Calculated properties

r2SCAN+rVV10//rev-vdW-DF2 run on reaction Hdmap* → dmap* + H* on Al/Ni-terminated NiAl(110), Hdmap: 1-dimethylamino-2-propanol, dmap: 1-dimethylamino-2-propoxide (remark: the same calculation in rev-vdW-DF2 missed its lab check) finished: reaction barrier measured from the adsorbed reactant = 0.30 eV, E_TS relative to the gas-phase reactant = -0.91 eV
r2SCAN-D4//ωB97X-D3(BJ) run on the gas-phase dissociative ionization e⁻ + MnS → Mn⁺ + S + 2 e⁻ (remark: not checked against measurements) finished: thermochemical reaction threshold ΔE(0 K) = 10.73 eV